Relaxed structures from a DFT study of these cases:
- an O vacancy with added F near the interface of amorphous Al2O3 on SnO(001)
- an O vacancy near the interface of amorphous Al2O3 on SnO(001)

They can include metastable forms and reference structures, such as a clean host or a free molecule. Learned potentials proposed many of the starting structures, and made any amorphous part.

A periodic cell (Al50FO122Sn48, charge +1), relaxed in r2SCAN+rVV10:
221
Lattice="10.7281 0 0 0 10.7281 0 0 0 28.4067" pbc="T T T"
Sn 1.79 2.044 1.733
Sn 7.127 1.979 1.681
Sn 4.56 4.633 1.677
Sn 9.987 4.748 1.657
Sn 7.175 7.387 1.655
Sn 9.73 10.137 1.682
Sn 1.836 7.459 1.868
Sn 4.312 10.01 1.887
O 8.588 3.381 2.704
O 5.69 0.598 2.843
O 0.341 0.758 2.846
O 3.249 6.045 2.8
O 5.939 5.965 2.822
O 8.623 6.069 2.785
O 5.73 8.644 2.838
O 0.367 8.818 2.837
O 5.904 3.279 2.927
O 0.532 3.44 2.939
O 3.225 3.352 2.91
O 0.585 6.129 2.925
O 8.422 8.752 2.874
O 3.003 0.678 2.991
O 8.364 0.719 2.956
O 3.048 8.697 3.153
Sn 7.285 4.674 3.946
Sn 9.805 2.085 3.999
Sn 1.898 4.713 4.042
Sn 9.825 7.424 3.997
Sn 7.082 10.044 4.026
Sn 4.484 2.004 4.064
Sn 4.549 7.282 4.053
Sn 1.633 10.126 4.104
Sn 7.183 1.933 6.524
Sn 1.82 1.953 6.531
Sn 4.612 4.6 6.526
Sn 9.974 4.642 6.516
Sn 1.87 7.318 6.527
Sn 7.234 7.302 6.521
Sn 4.439 9.965 6.532
Sn 9.798 10.003 6.528
O 5.771 0.57 7.647
O 3.242 3.268 7.648
O 8.608 3.287 7.612
O 3.283 5.953 7.639
O 5.816 8.62 7.638
O 0.445 8.666 7.628
O 0.411 0.618 7.651
O 3.087 0.588 7.701
O 8.45 0.609 7.728
O 0.553 3.302 7.729
O 5.924 3.255 7.745
O 5.969 5.936 7.695
O 0.607 5.983 7.708
O 8.645 5.972 7.654
O 8.5 8.647 7.731
O 3.138 8.629 7.759
Sn 4.508 1.914 8.821
Sn 9.868 1.949 8.811
Sn 1.934 4.624 8.813
Sn 7.303 4.609 8.811
Sn 4.56 7.276 8.816
Sn 9.92 7.31 8.816
Sn 1.761 9.984 8.819
Sn 7.125 9.972 8.823
Sn 1.86 1.827 11.276
Sn 7.205 1.857 11.344
Sn 4.707 4.532 11.291
Sn 10.027 4.477 11.274
Sn 1.985 7.22 11.278
Sn 7.25 7.249 11.32
Sn 4.479 9.916 11.345
Sn 9.816 9.939 11.308
O 3.312 3.17 12.324
O 0.415 0.506 12.427
O 8.659 3.188 12.419
O 3.375 5.868 12.413
O 8.729 5.873 12.398
O 0.485 8.546 12.373
O 3.094 0.512 12.508
O 5.787 0.528 12.492
O 8.453 0.496 12.528
O 0.616 3.174 12.509
O 0.701 5.863 12.451
O 6.05 5.9 12.522
O 5.869 8.584 12.461
O 5.976 3.221 12.571
O 3.182 8.545 12.555
O 8.557 8.533 12.602
Sn 10.002 7.184 13.405
Sn 2.042 4.472 13.543
Sn 9.917 1.864 13.649
Sn 7.362 4.533 13.647
Sn 4.607 7.2 13.638
Sn 1.775 9.915 13.627
Sn 4.516 1.879 13.66
Sn 7.143 9.921 13.669
O 10.598 4.673 15.635
Al 10.535 6.635 15.964
O 1.705 6.293 16.201
F 3.231 8.821 16.484
Al 1.408 4.564 16.617
O 0.062 8.231 16.672
O 8.932 6.077 16.886
Al 9.533 4.412 17.028
Al 2.511 7.407 17.248
O 8.902 0.046 17.324
O 3.496 0.897 17.275
O 0.601 1.759 17.268
O 2.655 3.667 17.305
O 8.657 2.965 17.507
Al 9.828 9.253 17.636
Al 3.92 10.056 17.612
Al 2.27 2.036 17.725
O 5.831 3.954 17.679
Al 9.747 1.533 17.844
O 8.215 8.543 17.989
O 5.597 9.454 17.974
O 0.221 4.735 18.082
Al 7.337 10.226 18.172
Al 7.025 2.902 18.325
Al 8.257 6.829 18.321
O 3.998 7.033 18.292
O 6.677 1.2 18.687
O 6.572 6.574 18.727
O 1.61 7.127 18.741
Al 5.456 7.917 18.896
O 2.837 9.573 18.952
Al 5.842 4.969 19.066
O 10.615 9.416 19.251
Al 0.381 5.909 19.402
O 9.568 1.261 19.568
O 2.244 1.844 19.613
O 9.334 6.224 19.59
Al 3.146 6.193 19.684
O 7.151 4.005 19.809
Al 1.427 8.586 19.923
O 7.632 10.115 19.976
Al 2.856 0.226 20.097
O 1.844 5.021 20.195
O 4.553 5.252 20.286
Al 6.388 0.756 20.464
Al 9.454 10.06 20.472
O 5.621 8.365 20.634
O 4.497 0.548 20.672
Al 2.07 3.279 20.706
O 0.453 7.26 20.826
O 2.955 7.411 20.987
Al 9.959 2.008 21.059
O 1.81 9.923 21.157
O 8.859 8.457 21.341
O 6.211 2.277 21.396
Al 9.331 6.671 21.378
O 0.581 3.003 21.543
Al 7.151 8.986 21.53
Al 7.24 3.842 21.608
O 3.569 3.189 21.669
O 10.011 0.384 21.822
O 8.835 3.114 21.843
O 7.789 5.774 21.887
Al 4.418 7.922 21.895
Al 4.598 1.801 21.972
Al 1.395 6.375 22.098
O 6.774 10.656 22.104
Al 4.287 4.838 22.169
O 10.506 5.531 22.337
O 4.921 6.463 22.669
Al 2.029 9.397 22.822
O 2.587 5.255 22.868
Al 10.077 3.86 22.957
O 5.942 4.294 22.974
O 3.8 9.193 22.963
Al 6.65 6.308 23.138
O 6.782 8.205 23.074
O 1.435 7.772 23.263
O 4.31 1.073 23.54
Al 10.443 0.539 23.55
Al 7.318 0.575 23.62
O 10.468 2.262 23.904
O 1.3 10.572 23.856
O 7.216 2.243 24.098
O 8.882 10.642 24.112
O 9.042 4.355 24.338
Al 4.603 9.934 24.378
O 3.93 3.628 24.621
Al 2.597 4.786 24.612
Al 5.787 3.313 24.673
O 7.078 6.588 24.832
O 6.345 10.36 24.816
Al 6.858 8.399 24.901
Al 1.381 7.39 24.984
Al 3.663 1.787 25.103
O 0.997 4.267 25.142
O 5.062 8.356 25.244
Al 8.31 2.94 25.434
O 2.829 6.383 25.415
O 10.593 6.68 25.471
Al 0.427 2.509 25.568
O 3.539 10.586 25.639
O 2.029 1.804 25.714
Al 10.005 4.99 25.703
O 1.374 8.87 25.829
Al 1.62 10.691 25.846
O 5.23 1.998 25.881
O 6.907 3.987 25.888
Al 9.028 10.553 25.908
O 10.622 0.551 25.951
O 8.396 8.819 26.014
Al 6.993 5.669 26.347
Al 4.251 7.17 26.311
Al 6.256 0.71 26.43
O 7.959 1.159 26.387
O 9.791 3.281 26.439
Al 9.514 7.51 26.688
O 8.695 5.927 26.853
O 5.479 6.182 26.985
O 3.365 8.209 27.438
Al 3.824 9.963 27.434
Al 1.536 8.645 27.641
O 5.482 10.444 27.57
O 2.063 10.373 27.699
O 10.605 8.116 27.887

A periodic cell (Al50FO122Sn48, net moment 1 μB), relaxed in r2SCAN+rVV10:
221
Lattice="10.7281 0 0 0 10.7281 0 0 0 28.4067" pbc="T T T"
Sn 1.775 2.001 1.747
Sn 7.11 1.951 1.704
Sn 4.546 4.601 1.705
Sn 9.962 4.71 1.677
Sn 7.157 7.356 1.68
Sn 9.716 10.097 1.692
Sn 1.83 7.409 1.858
Sn 4.308 9.973 1.886
O 8.569 3.351 2.744
O 3.236 5.996 2.838
O 8.605 6.038 2.812
O 0.356 8.772 2.835
O 5.678 0.572 2.864
O 0.326 0.713 2.862
O 3.205 3.309 2.928
O 5.922 5.938 2.85
O 0.57 6.086 2.939
O 5.72 8.615 2.87
O 8.41 8.722 2.9
O 2.989 0.635 3.007
O 8.351 0.689 2.976
O 5.884 3.253 2.957
O 0.513 3.396 2.955
O 3.035 8.654 3.162
Sn 9.792 2.043 4.02
Sn 7.264 4.646 3.977
Sn 9.818 7.39 4.011
Sn 7.068 10.015 4.048
Sn 4.463 1.964 4.083
Sn 1.877 4.673 4.06
Sn 4.525 7.255 4.078
Sn 1.622 10.076 4.11
Sn 9.938 4.607 6.549
Sn 1.799 1.911 6.566
Sn 7.157 1.909 6.561
Sn 4.575 4.571 6.563
Sn 1.825 7.277 6.559
Sn 7.189 7.279 6.556
Sn 4.405 9.939 6.568
Sn 9.764 9.969 6.561
O 5.745 0.549 7.674
O 0.385 0.577 7.681
O 3.215 3.232 7.685
O 8.582 3.26 7.656
O 0.561 5.942 7.747
O 3.236 5.915 7.676
O 5.922 5.917 7.732
O 8.6 5.946 7.677
O 0.4 8.622 7.659
O 5.771 8.6 7.679
O 3.061 0.551 7.75
O 8.423 0.583 7.763
O 5.898 3.234 7.777
O 0.527 3.26 7.752
O 3.094 8.594 7.781
O 8.455 8.623 7.764
Sn 9.843 1.915 8.847
Sn 7.264 4.588 8.85
Sn 4.483 1.887 8.866
Sn 1.895 4.585 8.851
Sn 4.51 7.25 8.856
Sn 9.872 7.277 8.85
Sn 1.724 9.943 8.859
Sn 7.088 9.95 8.864
Sn 9.97 4.437 11.287
Sn 1.933 7.199 11.333
Sn 9.774 9.934 11.342
Sn 1.846 1.764 11.357
Sn 7.157 1.836 11.415
Sn 4.657 4.511 11.355
Sn 7.134 7.245 11.36
Sn 4.424 9.902 11.484
O 3.284 3.132 12.385
O 8.641 5.854 12.365
O 0.414 8.511 12.397
O 0.387 0.469 12.473
O 0.58 3.136 12.506
O 8.626 3.171 12.462
O 0.613 5.829 12.462
O 3.294 5.837 12.458
O 5.753 0.524 12.602
O 8.424 0.479 12.569
O 5.946 3.215 12.622
O 5.971 5.887 12.571
O 8.481 8.517 12.592
O 5.793 8.574 12.576
O 3.057 0.48 12.677
O 3.099 8.513 12.654
Sn 9.902 7.16 13.373
Sn 1.978 4.441 13.565
Sn 9.886 1.844 13.692
Sn 7.315 4.532 13.685
Sn 1.719 9.859 13.738
Sn 4.486 1.877 13.781
Sn 4.521 7.171 13.762
Sn 7.114 9.903 13.755
O 10.474 4.578 15.605
F 4.184 9.926 15.727
Al 10.387 6.536 15.881
O 1.495 6.279 16.059
Al 1.357 4.551 16.528
O 0.082 8.199 16.665
O 8.917 6.064 16.9
Al 1.867 7.734 16.98
O 2.605 3.566 17.094
Al 9.505 4.388 17.072
O 8.893 0.056 17.288
O 0.571 1.664 17.274
Al 3.98 9.955 17.414
O 8.619 2.965 17.538
O 5.807 4.039 17.624
Al 9.852 9.298 17.626
Al 2.18 2.069 17.821
O 3.416 0.803 17.904
Al 9.704 1.536 17.851
O 0.246 4.699 18.044
O 8.293 8.547 17.953
O 5.661 9.429 17.99
Al 7.336 10.223 18.159
Al 6.953 2.972 18.335
O 4.316 6.722 18.425
Al 8.328 6.852 18.363
O 1.685 7.065 18.643
O 6.694 1.234 18.663
O 2.962 9.333 18.836
O 6.718 6.639 18.876
Al 5.497 7.914 18.938
Al 5.728 5.13 18.98
O 10.688 9.432 19.194
Al 0.452 5.895 19.363
O 9.585 1.256 19.571
Al 3.201 6.154 19.637
O 9.417 6.19 19.576
Al 2.999 0.28 19.724
O 2.15 1.946 19.674
O 7.068 4.076 19.769
Al 1.565 8.565 19.862
O 7.674 10.132 19.949
O 1.859 5.016 20.189
Al 6.405 0.779 20.43
O 4.541 5.151 20.376
Al 9.517 10.079 20.433
O 4.537 0.568 20.598
O 5.656 8.403 20.668
Al 2.066 3.309 20.8
O 0.514 7.287 20.755
O 2.979 7.382 20.959
O 1.946 9.973 20.992
Al 9.971 2.03 21.053
Al 9.382 6.692 21.348
O 8.911 8.476 21.293
O 6.211 2.295 21.384
Al 7.222 3.881 21.541
Al 7.196 9.008 21.508
O 0.549 3.065 21.599
O 10.06 0.4 21.803
O 8.822 3.147 21.8
O 3.545 3.167 21.769
Al 4.59 1.776 21.924
O 7.834 5.805 21.869
Al 4.433 7.922 21.87
Al 1.452 6.427 22.041
O 6.814 10.68 22.077
Al 4.317 4.84 22.179
O 10.547 5.592 22.327
O 4.955 6.489 22.687
Al 2.082 9.486 22.681
Al 10.077 3.908 22.905
O 2.604 5.291 22.858
O 3.836 9.211 22.928
O 5.988 4.322 22.976
Al 6.695 6.336 23.116
O 6.871 8.232 23.069
O 1.474 7.853 23.186
Al 10.475 0.567 23.527
O 4.356 1.069 23.519
Al 7.352 0.603 23.588
O 1.349 10.614 23.786
O 10.445 2.289 23.907
O 7.263 2.263 24.092
O 8.914 10.662 24.087
O 9.081 4.401 24.318
Al 4.638 9.967 24.327
Al 5.836 3.347 24.644
O 3.968 3.668 24.614
Al 2.629 4.823 24.592
O 7.112 6.614 24.822
O 6.384 10.389 24.799
Al 1.42 7.447 24.896
Al 6.901 8.427 24.876
Al 3.706 1.825 25.059
O 1.042 4.294 25.152
O 5.104 8.394 25.229
Al 8.363 2.975 25.396
O 2.859 6.433 25.375
O 10.644 6.719 25.428
Al 0.46 2.541 25.54
O 3.574 10.605 25.604
O 2.065 1.827 25.662
Al 10.057 5.024 25.673
O 1.402 8.908 25.781
Al 1.662 10.72 25.777
O 10.664 0.566 25.917
O 5.266 2.026 25.852
O 6.954 4.012 25.874
Al 9.061 10.582 25.877
O 8.441 8.846 26.001
Al 7.035 5.696 26.327
Al 4.289 7.196 26.273
Al 6.29 0.734 26.4
O 7.996 1.173 26.389
O 9.829 3.315 26.423
Al 9.569 7.54 26.649
O 8.745 5.963 26.833
O 5.514 6.209 26.967
O 3.394 8.231 27.41
Al 3.856 9.988 27.369
Al 1.574 8.679 27.574
O 5.497 10.499 27.565
O 2.103 10.399 27.663
O 10.659 8.133 27.864

A periodic cell (Al50FO122Sn48, net moment 1 μB), relaxed in r2SCAN+rVV10:
221
Lattice="10.7281 0 0 0 10.7281 0 0 0 28.4067" pbc="T T T"
Sn 7.054 2.029 1.714
Sn 4.48 4.689 1.717
Sn 9.902 4.785 1.694
Sn 7.112 7.428 1.693
Sn 9.673 10.175 1.71
Sn 1.717 2.095 1.759
Sn 1.779 7.504 1.899
Sn 4.264 10.064 1.919
O 8.503 3.418 2.744
O 3.175 6.099 2.843
O 8.549 6.106 2.826
O 5.632 0.652 2.877
O 0.278 0.798 2.868
O 5.818 3.332 2.947
O 3.139 3.404 2.935
O 5.864 6.017 2.853
O 0.512 6.17 2.931
O 5.678 8.696 2.864
O 8.37 8.792 2.898
O 0.317 8.856 2.859
O 2.944 0.727 2.995
O 8.306 0.754 2.96
O 0.449 3.48 2.962
O 2.999 8.757 3.16
Sn 9.733 2.122 4.036
Sn 7.199 4.72 3.994
Sn 9.761 7.467 4.034
Sn 4.406 2.058 4.1
Sn 1.812 4.759 4.082
Sn 4.482 7.341 4.095
Sn 7.028 10.091 4.062
Sn 1.576 10.177 4.132
Sn 7.143 1.948 6.517
Sn 1.782 1.968 6.523
Sn 4.556 4.617 6.525
Sn 9.919 4.651 6.514
Sn 1.813 7.327 6.521
Sn 7.178 7.311 6.518
Sn 4.4 9.982 6.523
Sn 9.758 10.012 6.518
O 0.375 0.629 7.638
O 5.737 0.587 7.64
O 3.193 3.284 7.649
O 8.559 3.297 7.617
O 3.218 5.968 7.637
O 8.58 5.982 7.65
O 5.766 8.636 7.638
O 0.395 8.676 7.628
O 3.052 0.604 7.693
O 8.415 0.619 7.715
O 0.505 3.311 7.717
O 5.876 3.272 7.729
O 0.542 5.993 7.702
O 5.903 5.953 7.694
O 3.088 8.646 7.738
O 8.449 8.659 7.712
Sn 4.465 1.931 8.825
Sn 9.825 1.956 8.811
Sn 1.873 4.636 8.82
Sn 7.242 4.622 8.817
Sn 4.498 7.297 8.817
Sn 9.858 7.324 8.817
Sn 1.716 10 8.816
Sn 7.081 9.99 8.82
Sn 1.887 1.794 11.211
Sn 10.013 4.43 11.2
Sn 4.687 4.494 11.223
Sn 1.965 7.171 11.197
Sn 7.209 7.207 11.223
Sn 9.838 9.921 11.214
Sn 7.228 1.828 11.265
Sn 4.495 9.887 11.256
O 3.315 3.138 12.315
O 8.683 5.838 12.323
O 0.466 8.515 12.33
O 0.455 0.468 12.368
O 5.82 0.5 12.422
O 0.621 3.139 12.438
O 8.665 3.158 12.389
O 0.653 5.834 12.414
O 3.327 5.827 12.361
O 5.855 8.558 12.398
O 3.129 0.475 12.465
O 8.489 0.463 12.46
O 5.982 3.189 12.494
O 6.006 5.872 12.46
O 3.163 8.512 12.459
O 8.535 8.5 12.508
Sn 9.952 7.16 13.295
Sn 2.023 4.438 13.482
Sn 1.796 9.874 13.542
Sn 4.547 1.837 13.605
Sn 9.932 1.821 13.586
Sn 7.339 4.505 13.578
Sn 4.581 7.178 13.573
Sn 7.153 9.889 13.586
O 10.499 4.577 15.603
Al 10.395 6.516 15.818
O 1.526 6.277 16.069
Al 1.387 4.531 16.494
F 3.105 8.752 16.538
O 0.126 8.23 16.67
O 8.948 6.061 16.9
Al 1.813 7.675 17.024
O 2.607 3.548 17.105
Al 9.536 4.378 17.067
O 8.895 0.037 17.332
O 3.517 0.789 17.284
O 0.609 1.587 17.302
O 8.668 2.945 17.57
Al 3.932 9.939 17.637
Al 2.284 1.952 17.667
O 5.844 3.977 17.716
Al 9.852 9.28 17.655
Al 9.748 1.506 17.877
O 0.27 4.708 18.041
O 8.284 8.522 17.976
O 5.64 9.425 18
Al 7.343 10.216 18.189
Al 7.017 2.908 18.372
Al 8.332 6.82 18.362
O 4.181 6.977 18.427
O 6.697 1.194 18.721
O 1.643 7.143 18.692
O 6.699 6.577 18.852
Al 5.537 7.894 18.961
O 2.85 9.555 18.997
Al 5.852 5.015 19.094
O 10.664 9.4 19.249
Al 0.462 5.874 19.377
O 9.586 1.218 19.602
O 2.302 1.848 19.583
O 9.419 6.179 19.594
Al 3.231 6.205 19.652
O 7.159 4.005 19.84
Al 1.503 8.566 19.956
O 7.667 10.088 19.982
Al 2.891 0.231 20.101
O 1.918 5.008 20.138
O 4.588 5.208 20.36
Al 6.418 0.739 20.492
Al 9.499 10.058 20.48
O 4.529 0.536 20.701
Al 2.121 3.274 20.683
O 5.673 8.38 20.694
O 0.51 7.241 20.82
O 2.972 7.397 21.005
Al 9.995 1.993 21.078
O 1.844 9.929 21.182
O 8.915 8.44 21.337
O 6.242 2.261 21.428
Al 9.393 6.651 21.381
O 0.618 3.007 21.504
Al 7.269 3.833 21.627
Al 7.207 8.973 21.559
O 3.583 3.168 21.703
O 10.058 0.371 21.846
O 8.871 3.105 21.857
O 7.845 5.768 21.91
Al 4.445 7.912 21.911
Al 4.625 1.792 21.996
Al 1.453 6.387 22.107
O 6.839 10.648 22.121
Al 4.327 4.831 22.184
O 10.565 5.526 22.351
O 4.967 6.465 22.699
Al 2.07 9.403 22.843
O 2.629 5.257 22.882
Al 10.116 3.861 22.963
O 5.983 4.289 22.997
O 3.839 9.184 22.988
O 6.867 8.199 23.108
Al 6.701 6.308 23.156
O 1.467 7.779 23.278
Al 10.488 0.539 23.576
Al 7.357 0.573 23.642
O 4.351 1.063 23.566
O 10.539 2.27 23.897
O 1.347 10.575 23.881
O 7.257 2.241 24.119
O 8.924 10.65 24.134
O 9.083 4.348 24.349
Al 4.639 9.928 24.407
O 3.969 3.626 24.642
Al 2.639 4.788 24.627
Al 5.826 3.312 24.691
O 6.383 10.359 24.835
O 7.111 6.578 24.858
Al 6.899 8.392 24.925
Al 1.416 7.393 25
Al 3.705 1.782 25.127
O 1.04 4.272 25.166
O 5.103 8.351 25.264
O 2.865 6.387 25.43
Al 8.345 2.937 25.457
O 10.625 6.68 25.48
Al 0.473 2.514 25.577
O 2.071 1.806 25.734
Al 10.042 4.989 25.715
O 3.579 10.586 25.667
O 1.414 8.869 25.849
O 5.272 1.997 25.902
O 6.946 3.984 25.909
Al 9.067 10.553 25.931
Al 1.662 10.691 25.869
O 10.661 0.557 25.953
O 8.429 8.818 26.026
Al 4.285 7.174 26.336
O 7.997 1.158 26.41
O 9.831 3.277 26.448
Al 7.025 5.664 26.372
Al 6.293 0.705 26.455
Al 9.544 7.508 26.699
O 8.731 5.923 26.865
O 5.507 6.174 27.001
O 3.399 8.211 27.464
Al 3.857 9.967 27.483
O 5.524 10.431 27.586
Al 1.563 8.649 27.67
O 2.088 10.378 27.713
O 10.624 8.133 27.888

A periodic cell (Al50FO122Sn48, charge +1), relaxed in r2SCAN+rVV10:
221
Lattice="10.7281 0 0 0 10.7281 0 0 0 28.4067" pbc="T T T"
Sn 7.123 2.03 1.678
Sn 1.788 2.095 1.739
Sn 4.548 4.711 1.686
Sn 9.982 4.775 1.66
Sn 7.17 7.435 1.656
Sn 9.736 10.161 1.685
Sn 1.833 7.508 1.884
Sn 4.309 10.084 1.897
O 8.582 3.408 2.716
O 0.344 0.786 2.839
O 5.93 6.038 2.84
O 3.243 6.117 2.831
O 8.615 6.096 2.777
O 5.729 8.717 2.828
O 5.689 0.67 2.852
O 8.367 0.746 2.932
O 3.215 3.423 2.907
O 5.897 3.351 2.909
O 0.578 6.158 2.919
O 0.365 8.846 2.862
O 8.421 8.778 2.88
O 3.007 0.749 3.005
O 0.526 3.467 2.951
O 3.049 8.773 3.149
Sn 7.277 4.724 3.949
Sn 9.802 2.111 3.999
Sn 9.815 7.45 4.003
Sn 7.085 10.092 4.023
Sn 4.483 2.081 4.067
Sn 1.886 4.761 4.053
Sn 4.55 7.359 4.064
Sn 1.634 10.18 4.114
Sn 1.822 2.016 6.534
Sn 7.182 1.99 6.525
Sn 4.592 4.702 6.528
Sn 9.954 4.665 6.514
Sn 1.855 7.382 6.525
Sn 7.218 7.36 6.523
Sn 9.803 10.027 6.53
Sn 4.447 10.07 6.534
O 0.423 0.647 7.637
O 8.597 3.31 7.633
O 3.228 3.37 7.638
O 8.618 5.995 7.639
O 5.814 8.717 7.625
O 8.46 0.633 7.706
O 3.1 0.69 7.722
O 5.781 0.665 7.675
O 0.54 3.332 7.735
O 5.914 3.351 7.709
O 0.581 6.015 7.68
O 5.941 6.033 7.717
O 3.257 6.054 7.658
O 0.442 8.696 7.653
O 3.135 8.731 7.723
O 8.499 8.671 7.735
Sn 4.508 2.022 8.827
Sn 9.869 1.971 8.809
Sn 1.91 4.692 8.812
Sn 7.281 4.669 8.811
Sn 9.904 7.332 8.814
Sn 4.543 7.385 8.816
Sn 1.768 10.049 8.821
Sn 7.132 10.03 8.827
Sn 9.985 4.467 11.242
Sn 1.881 1.889 11.285
Sn 7.198 1.906 11.349
Sn 4.667 4.689 11.266
Sn 1.976 7.33 11.294
Sn 7.196 7.339 11.301
Sn 9.846 9.953 11.3
Sn 4.506 10.082 11.419
O 3.277 3.335 12.272
O 8.67 5.865 12.335
O 0.459 0.514 12.4
O 8.639 3.186 12.443
O 0.639 5.873 12.385
O 0.49 8.552 12.448
O 8.493 0.495 12.477
O 0.592 3.185 12.493
O 5.963 3.371 12.459
O 3.317 6.017 12.458
O 5.997 6.037 12.531
O 5.879 8.726 12.473
O 3.128 0.678 12.612
O 5.829 0.675 12.623
O 8.562 8.523 12.566
O 3.182 8.707 12.552
Sn 9.953 7.166 13.347
Sn 2.005 4.55 13.497
Sn 9.923 1.866 13.633
Sn 7.317 4.607 13.607
Sn 4.526 2.076 13.706
Sn 4.593 7.341 13.683
Sn 1.799 10.009 13.671
Sn 7.189 9.987 13.704
O 10.446 4.478 15.625
F 4.782 0.016 15.785
Al 10.354 6.444 15.867
O 1.45 6.175 16.181
Al 1.347 4.408 16.48
O 0.019 8.155 16.657
O 3.026 8.717 16.718
O 8.919 5.977 16.939
O 2.445 3.202 16.951
Al 1.768 7.668 17.009
Al 9.495 4.301 17.098
Al 4.11 9.955 17.105
O 8.74 10.715 17.307
O 0.433 1.328 17.434
O 8.556 2.909 17.578
Al 9.74 9.247 17.58
Al 2.031 1.806 17.849
O 5.667 3.932 17.76
Al 9.546 1.435 17.922
O 8.211 8.457 17.952
O 5.579 9.341 18.018
O 3.133 0.316 18.135
O 0.255 4.574 18.074
Al 7.225 10.143 18.168
Al 6.889 2.898 18.383
Al 8.293 6.768 18.381
O 4.21 6.699 18.561
O 6.6 1.165 18.701
O 1.549 7.198 18.738
O 6.673 6.536 18.885
Al 5.472 7.822 18.959
Al 5.713 5.027 19.104
O 10.504 9.405 19.22
Al 0.423 5.798 19.36
O 9.403 6.133 19.605
O 9.38 1.192 19.654
O 2.169 1.955 19.697
O 7.079 4 19.821
Al 3.225 6.107 19.829
Al 2.984 0.372 19.904
Al 1.128 8.482 19.944
O 7.549 10.028 19.955
O 1.845 4.992 20.199
Al 6.386 0.723 20.478
O 4.552 5.079 20.509
Al 9.347 10.069 20.474
O 4.52 0.522 20.707
O 5.592 8.297 20.704
O 2.045 9.783 20.798
Al 2.05 3.298 20.85
O 0.408 7.217 20.901
Al 9.921 1.965 21.102
O 2.947 7.256 21.149
O 8.834 8.412 21.315
O 6.204 2.238 21.428
Al 9.337 6.612 21.403
Al 7.121 8.921 21.546
O 0.507 3.019 21.561
Al 7.211 3.816 21.603
O 10.09 0.317 21.81
O 3.518 3.091 21.828
O 8.793 3.068 21.881
O 7.797 5.731 21.914
Al 4.61 1.745 22.027
Al 4.443 7.809 21.984
Al 1.423 6.35 22.145
O 6.833 10.622 22.106
Al 4.296 4.745 22.316
O 10.516 5.503 22.389
Al 2.11 9.367 22.654
O 4.923 6.383 22.831
O 2.555 5.178 22.931
O 3.848 9.169 22.945
Al 10.057 3.829 22.968
O 5.988 4.233 23.043
O 6.792 8.15 23.098
Al 6.678 6.245 23.192
O 1.458 7.792 23.247
Al 7.351 0.539 23.633
Al 10.507 0.493 23.567
O 4.378 1.013 23.592
O 1.397 10.549 23.691
O 10.505 2.232 23.899
O 8.919 10.601 24.087
O 7.252 2.193 24.153
O 9.075 4.313 24.385
Al 4.628 9.902 24.387
Al 5.839 3.276 24.724
O 3.973 3.608 24.66
Al 2.616 4.754 24.682
O 6.385 10.315 24.829
O 7.132 6.554 24.871
Al 6.882 8.362 24.918
Al 1.411 7.393 24.966
Al 3.715 1.751 25.133
O 1.036 4.228 25.237
O 5.085 8.323 25.25
O 2.849 6.375 25.429
Al 8.35 2.894 25.475
O 10.635 6.649 25.465
Al 0.464 2.475 25.563
O 2.066 1.761 25.697
Al 10.052 4.949 25.741
O 3.584 10.554 25.666
O 10.68 0.482 25.842
O 1.411 8.863 25.821
O 5.272 1.961 25.927
O 6.954 3.947 25.943
Al 9.069 10.498 25.882
Al 1.69 10.659 25.851
O 8.434 8.777 26.007
Al 4.279 7.147 26.326
Al 6.306 0.658 26.447
O 8.016 1.094 26.41
Al 7.037 5.635 26.383
O 9.831 3.216 26.467
Al 9.554 7.475 26.681
O 8.748 5.89 26.88
O 5.51 6.155 26.994
O 3.394 8.187 27.457
Al 3.863 9.939 27.47
Al 1.565 8.628 27.642
O 5.535 10.385 27.581
O 2.09 10.357 27.7
O 10.634 8.102 27.874
